Simulation summary

crystal, symmetry, case, functional, formation energy [eV]
hafnium tantalum selenide Hf3TaSe8, "P-3m1, no. 164", "neutral interstitial oxygen atom, 36-atom cell, μi = μi(pure element)", rVV10, -1.78